At the r²SCAN+rVV10 level, C22H18CuLu2N2O18 (P-1, triclinic) shows a modulus of rigidity of 10.7 GPa, a tensile modulus of 27.6 GPa, a ν of 0.29, a density ρ of 2.70 g/cm³, a hydrostatic bulk modulus of 20.0 GPa and an AU of 2.9.